Formula  Symmetry  Method  Result
Bi3SeCl7  P3m1  r2SCAN+rVV10  vacuum potential jump across the isolated layer 0.19 eV; geometric thickness of one layer (without vdW radii) 3.38 Å; strain ε of the layer when freed from the bulk 0.3 %; bulk layer spacing d 6.05 Å; shortest interlayer contact 3.65 Å
trigonal MnSeF  #156  r2SCAN+rVV10  vacuum potential jump across the isolated layer 0.47 eV; net magnetisation M of the isolated layer 4 μB per formula unit; geometric thickness of one layer (without vdW radii) 2.55 Å; strain ε of the layer when freed from the bulk -0.6 %; bulk layer spacing d 5.31 Å; shortest interlayer contact 3.41 Å
trigonal V3TeCl7  #156  r2SCAN+U+rVV10  vacuum potential jump across the isolated layer 0.06 eV; geometric thickness of one layer (without vdW radii) 3.23 Å; bulk layer spacing d 6.11 Å; shortest interlayer contact 3.60 Å
orthorhombic ordered Sn0.5Ge0.5Te  #62  r2SCAN+rVV10  vacuum potential jump across the isolated layer 0.17 eV; geometric thickness of one layer (without vdW radii) 2.05 Å; bulk layer spacing d 5.00 Å; shortest interlayer contact 3.57 Å
rhombohedral MnIn2Se2S2  #160  r2SCAN+rVV10  vacuum potential jump across the isolated layer 2.51 eV; geometric thickness of one layer (without vdW radii) 9.73 Å; bulk layer spacing d 12.62 Å; shortest interlayer contact 3.69 Å
Tl3TeCl7  Cm  r2SCAN+rVV10  vacuum potential jump across the isolated layer 1.46 eV; geometric thickness of one layer (without vdW radii) 4.82 Å; bulk layer spacing d 6.96 Å; shortest interlayer contact 3.35 Å
orthorhombic HfTeS  #39  r2SCAN+rVV10  vacuum potential jump across the isolated layer 0.03 eV; geometric thickness of one layer (without vdW radii) 3.15 Å; bulk layer spacing d 6.51 Å; shortest interlayer contact 3.68 Å
rhombohedral YInSeS  #160  r2SCAN+rVV10  vacuum potential jump across the isolated layer 1.83 eV; geometric thickness of one layer (without vdW radii) 4.91 Å; strain ε of the layer when freed from the bulk 0.3 %; bulk layer spacing d 7.70 Å; shortest interlayer contact 3.44 Å
ZrTeS  R3m  r2SCAN+rVV10  vacuum potential jump across the isolated layer 0.05 eV; geometric thickness of one layer (without vdW radii) 3.18 Å; strain ε of the layer when freed from the bulk 0.0 %; bulk layer spacing d 6.47 Å; shortest interlayer contact 3.97 Å
monoclinic TaWTeSe3  #6  r2SCAN+rVV10  vacuum potential jump across the isolated layer 0.33 eV; geometric thickness of one layer (without vdW radii) 3.53 Å; strain ε of the layer when freed from the bulk 0.0 %; bulk layer spacing d 6.65 Å; shortest interlayer contact 3.72 Å
Zr3TeCl7  P3m1  r2SCAN+rVV10  vacuum potential jump across the isolated layer 0.23 eV; geometric thickness of one layer (without vdW radii) 3.67 Å; bulk layer spacing d 6.60 Å; shortest interlayer contact 3.65 Å
trigonal Bi3TeCl7  #156  r2SCAN+rVV10  vacuum potential jump across the isolated layer 0.41 eV; geometric thickness of one layer (without vdW radii) 3.62 Å; strain ε of the layer when freed from the bulk 0.5 %; bulk layer spacing d 6.24 Å; shortest interlayer contact 3.68 Å
hexagonal ZIS  #186  r2SCAN+rVV10  vacuum potential jump across the isolated layer 2.68 eV; geometric thickness of one layer (without vdW radii) 9.44 Å; strain ε of the layer when freed from the bulk 0.0 %; bulk layer spacing d 12.23 Å; shortest interlayer contact 3.38 Å